First-principles data

## tetragonal-phase (P4mm) PbZr0.5Ti0.5O3(001) with LaO-terminated LaNiO3(001) top and bottom contacts shorted together, film thickness 17 cation planes ending in (Zr,Ti)O2, alloy treated as ordered, cubic perovskite LaNiO3 matched to the film, single-domain model with abrupt interfaces
r2SCAN+rVV10 results
remark: not checked against measurements
avg. out-of-plane polar cation–anion offset (bulk): 0.42 Å

## ferroelectric o-phase (Pca21) Hf0.5Zr0.5O2 (001) layer between two grounded Ta-terminated TaN (111) contacts, 8 cation planes thick, ordered alloy, rock-salt TaN strained to fit the film, abrupt single-domain model, polarization counted from cubic fluorite, with 1 O added for each outermost cation at its top interface, polarized toward the top interface
r2SCAN+rVV10 results
remark: not checked against measurements
avg. out-of-plane polar cation–anion offset (bulk): 0.29 Å

## shorted capacitor of tetragonal (P4mm) PbZr0.5Ti0.5O3 (001) between Ru(0001) electrodes, 11 cation planes thick, ending in PbO, ordered alloy, hcp Ru strained to fit the film, single domain
r2SCAN+rVV10 results
remark: not checked against measurements
avg. out-of-plane polar cation–anion offset (bulk): 0.42 Å

## short-circuited capacitor of tetragonal P4mm PbZr0.5Ti0.5O3(001) with O-terminated IrO2(101) electrodes, 11 cation planes thick, ending in (Zr,Ti)O2, ordered alloy, rutile IrO2 strained to fit the film, abrupt single-domain model
r2SCAN+rVV10 results
remark: not checked against measurements
avg. out-of-plane polar cation–anion offset (bulk): 0.42 Å

## a shorted capacitor of tetragonal (P4mm) PbZr0.5Ti0.5O3 (001) between Ir-ended IrAl(001) electrodes, 17 cation planes thick, ending in PbO, ordered alloy, CsCl-type IrAl strained to fit the film, abrupt single-domain model
r2SCAN+rVV10 results
remark: not checked against measurements
avg. out-of-plane polar cation–anion offset (bulk): 0.42 Å

## (0001)-oriented wurtzite Al0.86B0.14N between short-circuited silicon-terminated NiSi2(111) electrodes, t = 8 cation planes, chain-ordered alloy with zigzag chains of the less abundant cation, fluorite NiSi2 lattice-matched to the film by strain, abrupt single-domain model
r2SCAN+rVV10 results
remark: not checked against measurements
avg. out-of-plane polar cation–anion offset (bulk): 0.56 Å

## (0001)-oriented wurtzite Ga0.67Sc0.33N between short-circuited titanium-terminated TiC(111) electrodes, 8 cation planes across the film, ordered cation sublattice with zigzag chains of the minority species, film's in-plane lattice imposed on NaCl-type TiC, no domain walls
r2SCAN+rVV10 results
remark: not checked against measurements
avg. out-of-plane polar cation–anion offset (bulk): 0.58 Å

## a shorted capacitor of wurtzite GaN (0001) between SrO-ended SrVO3(001) electrodes, 8 cation planes thick, cubic perovskite SrVO3 strained to fit the film, abrupt single-domain model
r2SCAN+rVV10 results
remark: not checked against measurements
avg. out-of-plane polar cation–anion offset (bulk): 0.64 Å